Simulation summary

a-InGaZnO (In:Ga:Zn = 2:1:1), H atom (neighbours Zn at 1.93 Å (which has 4 O), In at 2.12 Å (5 O), In at 2.19 Å (5 O); nearest O at 2.81 and 2.84 Å) at an O vacancy holding one H (charge +1; as H on metal; the missing O was bonded to 2 In and 2 Zn; nearest metals Zn at 2.0 Å, In at 2.2 Å, In at 2.2 Å, Zn at 2.5 Å and Zn at 3.5 Å) by r2SCAN (remark: such values missed their lab check, which had only other elements; a learned potential made the glass) -> quadrupole coupling C_Q of ²H -0.021 MHz, field-gradient asymmetry η 0.55
amorphous InGaZnO4 of low density (5.53 g/cm³), H atom (of a hydroxyl; nearest O at 0.989 and 1.64 Å; its O has Zn at 1.87 Å (which has 4 O), Zn at 1.93 Å (4 O)) at interstitial H (charge +1; as a hydroxyl; nearest metals Zn at 2.4 Å, Zn at 2.5 Å, Zn at 2.7 Å, In at 3.1 Å and Ga at 3.4 Å) by HSE06 on r²SCAN geometries (remark: such values missed their lab check, which had only other elements; a learned potential made the glass; includes a lasting rearrangement of the glass) -> quadrupole coupling C_Q of ²H 0.215 MHz, field-gradient asymmetry η 0.08
a-In-Zn-O (cation ratio In:Zn = 1:3), H atom (of a hydroxyl; nearest O at 0.976 and 2.73 Å; its O has Zn at 1.96 Å (which has 4 O), In at 2.08 Å (5 O)) at interstitial H (charge -1; as a hydroxyl; nearest metals Zn at 2.4 Å, Zn at 2.4 Å, In at 2.5 Å, In at 2.6 Å and Zn at 3.4 Å) by LAK on r²SCAN geometries (remark: such values missed their lab check, which had only other elements; a learned potential made the glass; it may ionize in a larger cell; metals trap two of the electrons, and in HSE06 such forms are almost never as stable as charge +1) -> quadrupole coupling C_Q of ²H 0.266 MHz, field-gradient asymmetry η 0.09
a-InGaZnO (In:Ga:Zn = 4:2:3), H atom (of a hydroxyl; nearest O at 1.003 and 1.64 Å; its O has In at 2.11 Å (which has 6 O), Zn at 2.17 Å (5 O), In at 2.27 Å (6 O)) at interstitial H (charge -1; as a hydroxyl; nearest metals In at 2.6 Å, In at 2.8 Å, Zn at 2.8 Å, In at 2.9 Å and Zn at 3.0 Å) by HSE06 on r²SCAN geometries (remark: such values missed their lab check, which had only other elements; a learned potential made the glass; it may ionize in a larger cell; metals trap two of the electrons, and in HSE06 such forms are almost never as stable as charge +1) -> quadrupole coupling C_Q of ²H 0.189 MHz, field-gradient asymmetry η 0.04
a-In-Ga-O (cation ratio In:Ga = 3:1), H atom (neighbours Ga at 1.61 Å (which has 3 O), In at 1.87 Å (4 O); nearest O at 2.70 and 2.80 Å) at an O vacancy holding two H (charge +2; as one H on metal and a hydroxyl; the missing O was bonded to 1 In and 2 Ga; nearest metals In at 1.8 Å, Ga at 1.8 Å, Ga at 2.7 Å, Ga at 2.9 Å and Ga at 3.5 Å) by LAK on r²SCAN geometries (remark: such values missed their lab check, which had only other elements; a learned potential made the glass) -> quadrupole coupling C_Q of ²H 0.103 MHz, field-gradient asymmetry η 0.14
a-InGaZnO (In:Ga:Zn = 4:1:1), H atom (neighbours Zn at 1.64 Å (which has 3 O), In at 1.95 Å (5 O); nearest O at 2.35 and 2.77 Å) at an O vacancy holding one H (charge -1; as H on metal; the missing O was bonded to 3 In and 1 Zn; nearest metals Ga at 1.7 Å, In at 1.7 Å, In at 2.5 Å, In at 2.9 Å and Zn at 3.2 Å) by HSE06 on r²SCAN geometries (remark: such values missed their lab check, which had only other elements; a learned potential made the glass; metals trap two of the electrons, and in HSE06 such forms are almost never as stable as charge +1) -> quadrupole coupling C_Q of ²H 0.070 MHz, field-gradient asymmetry η 0.18
a-InGaZnO (In:Ga:Zn = 2:1:2), H atom (neighbours In at 1.70 Å (which has 4 O), In at 2.11 Å (5 O); nearest O at 2.26 and 2.40 Å) at an O vacancy holding one H (charge -1; as H on metal; the missing O was bonded to 3 In and 1 Ga; nearest metals Ga at 1.6 Å, In at 2.2 Å, In at 2.4 Å, In at 2.5 Å and Ga at 3.4 Å) by LAK on r²SCAN geometries (remark: such values missed their lab check, which had only other elements; a learned potential made the glass; it may ionize in a larger cell; metals trap two of the electrons, and in HSE06 such forms are almost never as stable as charge +1; includes a lasting rearrangement of the glass) -> quadrupole coupling C_Q of ²H 0.074 MHz, field-gradient asymmetry η 0.13
a-InGaZnO (In:Ga:Zn = 1:1:2), H atom (neighbours Zn at 1.65 Å (which has 3 O), Zn at 1.67 Å (3 O); nearest O at 2.88 and 2.96 Å) at an O vacancy holding one H (charge -1; as H on metal; the missing O was bonded to 1 In and 2 Zn; nearest metals Zn at 1.9 Å, Zn at 2.3 Å, Zn at 2.9 Å, In at 2.9 Å and Zn at 3.3 Å) by HSE06 on r²SCAN geometries (remark: such values missed their lab check, which had only other elements; a learned potential made the glass; it may ionize in a larger cell; metals trap two of the electrons, and in HSE06 such forms are almost never as stable as charge +1; includes a lasting rearrangement of the glass; the sign means little, as η is near 1) -> quadrupole coupling C_Q of ²H -0.048 MHz, field-gradient asymmetry η 0.96